{"formula": "CaSO4(001) with a CaF2(111) overlayer", "xc": "r²SCAN+rVV10 with HSE06 band edges", "valence band offset ΔEv (positive if lower in CaSO4) [eV]": -1.73, "conduction band offset ΔEc (positive if lower in CaSO4) [eV]": -0.46}